S on Zr's site in free-standing monolayer 1T-ZrS2
functional: rev-vdW-DF2
remark: such values missed their lab check
ε(2−/0) − Ev: 1.28 eV
Ec − ε(2−/0): -0.14 eV
(0/-2) transition level referenced to vacuum: -5.31 eV

dissociative electron ionisation of an isolated GaH(PH3) molecule into GaH⁺, neutral PH3 and 2 outgoing electrons
functional: CCSD(T)//ωB97X-D3(BJ)
remark: not checked against measurements
thermodynamic energy threshold E_thr at 0 K: 8.67 eV

adsorbate-free Pt(111), one impact of a neutral 14.3 eV Xe atom, projectile launched 45° from the normal, aimed to miss one top-layer platinum atom by 0.70 Å and another by 1.57 Å, 0 K substrate, depths taken from the highest host atom, negative above it
functional: r2SCAN molecular dynamics
remark: one trajectory, not a mean
potential energy change at 1.3 fs: -0.07 eV
potential energy change at 16.5 fs: -0.11 eV
potential energy change at 30.6 fs: -0.11 eV
potential energy change at 44.8 fs: 0.02 eV
potential energy change at 59 fs: 0.57 eV
potential energy change at 73.8 fs: 1.99 eV

OH-terminated α-cristobalite SiO2(101), 4.9 single SiOH/nm², reaction O-AlMeCl* + NH3 → O-AlCl(NH2)* + CH4 (co-reactant's ligand exchange; following O-H* + AlMe2Cl → O-AlMeCl* + CH4; the grafted Al is bonded to one O and one OH of the surface), 1.63 nm² supercell
functional: ωB97M-V//r2SCAN+rVV10 with a CCSD(T) cluster correction
remark: r2SCAN+rVV10 missed its lab check on barriers; the saddle covers only part of the step
Ea (relative to the adsorbed state): 1.49 eV
ETS relative to separated reactants: 0.28 eV
ΔE‡_rev (adsorbed products): 1.30 eV

hydroxylated α-Al2O3(0001) (15.3 bridging OH/nm²), C atom (bonded to 2 F, and to O of the surface) of intact adsorbed CF2, 0.73 nm⁻² coverage
functional: r2SCAN+rVV10
shortest C-F bond distance: 1.39 angstrom
C-F bond length (max): 1.40 angstrom
r(C_ads–O_surf): 1.57 angstrom
height along the surface normal, measured from the adsorbate-free slab's topmost heavy atom: 1.6 angstrom

adsorbed CO on bare amorphous InGaZnO4, molecularly adsorbed at 0.86 per nm²
functional: r2SCAN+rVV10
remark: one small patch, and a learned potential made the glass; a bond of the surface opens
total Bader charge summed over the adsorbate atoms, net of nuclear charge: 0.20 e
vacuum level shift upon adsorption: 0.50 eV

otherwise H-covered Si(001)-2×1 with rebonded SB steps, reaction SiH4(g) → SiH3* + H* (dissociative adsorption) at the two atoms of the upper terrace's last dimer (bare Si and bare Si), 4.73 nm² cell
functional: r2SCAN+rVV10
zero-point vibrational contribution to the activation energy out of the adsorbed precursor state: 0.00 eV
zero-point energy correction to the transition-state energy relative to the separated reactants: 0.02 eV
ΔZPE_ads before reaction: 0.02 eV
zero-point energy correction to the reaction energy from the separated reactants to the product: 0.05 eV

gas-phase reaction AlBr3(NHMe2) → AlBr3 + HNMe2
functional: CCSD(T)//PBE0-D3(BJ)
bond dissociation enthalpy at 298 K: 180.9 kJ mol⁻¹

ion-pair production in the gas phase (e + GeCl3Br → GeCl2Br⁺ + Cl⁻ + e)
functional: CCSD(T)//ωB97X-D3(BJ)
remark: not checked against measurements
thermodynamic energy threshold E_thr at 0 K: 8.56 eV

Lu-substituted wurtzite AlN (16.7% cation-site substitution), (0001) film, biaxial strain ε = +1%, one Al40Lu8N48 quasirandom cell, no domain walls
functional: r2SCAN meta-GGA
remark: not checked against measurements
piezoelectric tensor component e33: 2.04 C m⁻²
piezoelectric tensor component e31: -0.63 C m⁻²
piezoelectric tensor component e15: -0.23 C m⁻²
piezoelectric stress constant e31,f of a clamped thin film: -1.52 C m⁻²

the gas-phase ion-pair formation e⁻ + SiH2I2 → SiHI2⁺ + H⁻ + e⁻
functional: CCSD(T)//ωB97X-D3(BJ)
remark: not checked against measurements
thermodynamic energy threshold E_thr at 0 K: 10.31 eV

AlF3 adsorbed on Al/Ir-terminated IrAl(110)
functional: RPBE//rev-vdW-DF2
remark: the same calculation in rev-vdW-DF2 missed its lab check on binding energies
ΔG of adsorption at 200 °C and a pressure of 10 Pa, harmonic adsorbate model: -0.23 eV
ΔG of adsorption at 300 °C and a pressure of 10 Pa, harmonic adsorbate model: 0.03 eV
ΔG of adsorption at 400 °C and a pressure of 10 Pa, harmonic adsorbate model: 0.28 eV

GaN in the wurtzite structure, (0001) epitaxial film, in-plane biaxial strain -1%
functional: DFT-LDA
remark: not checked against measurements
ε11^S (static, ⊥ c): 9.45
static dielectric tensor component ε33 at fixed strain: 10.57

Ruddlesden-Popper-type Ba2HfO4, +2% biaxially strained (001) film, I4/mmm structure, axes as in the high-symmetry RP parent cell, a ≤ b
functional: PBEsol on r2SCAN+rVV10 geometries
remark: not checked against measurements; functionals give different space groups
mean Born effective charge Z*aa of Ba: 2.52 e
average Born effective charge of Ba along the b axis: 2.52 e
average c-axis Born charge of barium: 3.03 e
mean Born effective charge Z*aa of Hf: 5.58 e
average Born effective charge of Hf along the b axis: 5.58 e
average c-axis Born charge of hafnium: 5.20 e

CCHCHCC(C)O(a) → CHCHCC(C)O(a) + C(a) on the iridium (211) surface
functional: optB88-vdW//rev-vdW-DF2
remark: not checked against measurements
energy of reaction with all species adsorbed separately: 0.09 eV

Cu3Au-type PtCu3, r²SCAN geometry
functional: HSE06 + Boltzmann transport with a constant mean free path
remark: not checked against measurements
orbital magnetoresistance with the field perpendicular to the current (three-axis average, field × mean free path = 100 T nm): 0.74 %
orbital magnetoresistance with the field perpendicular to the current (three-axis average, field × mean free path = 1000 T nm): 17 %
orbital magnetoresistance with field parallel to current (average of three axes, B times mean free path = 100 T nm): 0.14 %
orbital magnetoresistance with field parallel to current (average of three axes, B times mean free path = 1000 T nm): 2.6 %